Simulation summary

According to r²SCAN, Mn2V (No. 139) has a theoretical density of 6.37 g/cm^3, an atomisation energy per atom of 3.87 eV per atom and a DOS(EF) of 0.475 per eV per atom.